DFT results

B2 AlNi, at 7.5 GPa
functional: PBE
bulk elastic modulus: 191 GPa
observed: AlNi (Pm-3m) at ambient pressure: bulk modulus = 166 GPa

CsCl-type PdBe
functional: PBEsol
bulk elastic modulus: 193 GPa